DFT results

r2SCAN+rVV10 gives a C atom (in a molecule with no bond to the surface; bonded to 3 H and O) of intact adsorbed MeOH on α-cristobalite SiO2(101) with 2.4 OSiMe3 and 2.4 OH per nm² (coverage 0.61 per nm²) (remark: one of several forms of this termination) a d_C-H of 1.09 Å, a d_C-O of 1.43 Å and a height along the surface normal, measured from the adsorbate-free slab's topmost heavy atom of -1.3 Å.